r2SCAN predicts that the (C_Si–P_Si) defect complex in β-Si3N4 (charge -1, C1 symmetry, local vibrational mode: the 4th highest of 5, in a phonon gap) has a fractional contribution to the mode kinetic energy from a N atom in the neighbourhood of the defect of 0.03 and a KE(defect C)/KE(mode) of 0.02.
r2SCAN gives the (C_Si–C_i) defect complex in 4H-SiC (4H polytype, charge -1, Cs symmetry, local vibrational mode: the highest of 2, shared by the defect's C and C) a fractional contribution to the mode's kinetic energy from the defect's other carbon atom of 0.51, a fractional contribution of one of the defect's two carbon atoms to the kinetic energy of the mode of 0.48 and a tilt of the oscillation direction away from the c-axis for the other C atom of the defect complex of 61 °.
r2SCAN predicts that the (O_i–O_i) defect complex in c-Si (charge 0, Cs symmetry, local vibrational mode: the highest of 4, an asymmetric Si-O-Si stretch) has a fractional contribution of one of the defect's two oxygen atoms to the kinetic energy of the mode of 0.77, a mode KE fraction on one Si (1.62 Å from defect O) of 0.10, a mode KE fraction on one Si (1.64 Å from defect O) of 0.09, a fractional contribution to the mode's kinetic energy from the defect's other oxygen atom of 0.03 and an angle between ⟨111⟩ and the displacement of one of the two O atoms in the defect of 8 °.
r2SCAN gives Si on Hf's site next to W on Hf's site in monoclinic HfO2 (P21/c) (charge +2, C1 symmetry, local vibrational mode: the 2nd highest of 2, mainly a stretch of O-Si) a modal KE fraction (O neighbour, 1.66 Å from defect Si) of 0.59, a KE(defect Si)/KE(mode) of 0.23 and a modal KE fraction (O neighbour, 1.71 Å from defect Si) of 0.05.
r2SCAN gives the (Li_Ga–Li_i) defect complex in alpha-GaN (charge -1, Cs symmetry, local vibrational mode: the 3rd highest of 9 found about its light atoms, mostly of atoms other than the defect's Li and Li, in a phonon gap) (remark: further local modes may be missing) a modal KE fraction (N neighbour, 2.06 Å from defect Li) of 0.31, a modal KE fraction (N neighbour, 2.07 Å from defect Li) of 0.28, a modal KE fraction (N neighbour, 1.90 Å from defect Li) of 0.13 and a modal KE fraction on the defect Li with the smaller d_min(Li–N) of 0.03.
r2SCAN gives Hf on Si's site next to interstitial H in alpha-quartz SiO2 (P3221) (charge -1, C1 symmetry, local vibrational mode: the highest of 4, mainly a stretch of Hf-H) a KE(defect H)/KE(mode) of 0.97 and an angle of the mode eigenvector to the crystallographic c axis at the defect's hydrogen atom of 67 °.